Simulation summary

Crystal & Symmetry & Case & Method & Remark & Electron affinity [eV] \\
\hline
CsZnBr3 & C2/m & (110) surface, 7.7 Å film & mTASK & doubtful: the result may have an error that comes from the set-up or the analysis & 0.5 \\
cesium rubidium platinum carbide (CsRbPtC₂) & P3m1 & (112̄0) facet, 5.5 Å film & rev-vdW-DF2 & - & 1.0 \\